DFT results

r2SCAN+rVV10 gives O2 on the clean W-terminated WC(0001) surface (molecular adsorption, coverage 1.14 nm⁻²) (remark: at best metastable, as a reacted form is lower in r2SCAN+rVV10) a closest bonding distance of adsorbate O to surface W of 1.88 angstrom and a largest O-O bond length change upon adsorption of 0.055 angstrom.